- Zn3Al2SnO8 (Cm), Si substituting for Al (site 2 of 2), 1 in 4: PBEsol substitution energy 2.1 eV
- ZnCd3Se4 (P3m1), Ag replacing Cd (AgCd) (site 1 of 3), 1 in 12: PBEsol substitution energy 1.6 eV
- MgCd2Zn3O6 (P3m1, #156), substitutional B impurity at the Zn site (site 2 of 3), 1 in 9: PBE substitution energy -0.8 eV
- titanium dioxide (I4/m), Hf replacing Ti (HfTi), 1 in 12: r²SCAN substitution energy -0.9 eV
- TiZrTe4 (P2/m), Hf replacing Ti (HfTi), 1 in 4: PBE (remark: doubtful: it includes the strain energy of another functional's geometry) substitution energy -0.5 eV
- CuCoSi2 (Pmc21), Ni replacing Co (NiCo), 1 in 8: PBEsol substitution energy 0.3 eV
- WGeSi (I4mm), Sb substituting for Ge, 1 in 9: MACE-MPA-0 (machine-learned potential) substitution energy 1.4 eV
- 2H-MoSe2 (P63/mmc), Sb substituting for Mo, 1 in 8: vdW-DF-C09 (remark: doubtful: it includes the strain energy of another functional's geometry) substitution energy 4.7 eV
- zinc metastannate (R32), In replacing Sn (InSn), 1 in 8: PET-OMat-S+D3(BJ) (machine-learned potential) substitution energy 1.4 eV
- CaNiH3 (Pm-3m), Sr substituting for Ca, 1 in 8: PBEsol substitution energy 0.4 eV
- HfNbS4 (P-3m1), Sc substituting for Hf, 1 in 4: PBE+D3(BJ) substitution energy 0.2 eV
- Al5ScN6 (C2/m), S replacing N (SN) (site 2 of 2), 1 in 18: rSCAN (remark: doubtful: it includes the strain energy of another functional's geometry) substitution energy 5.4 eV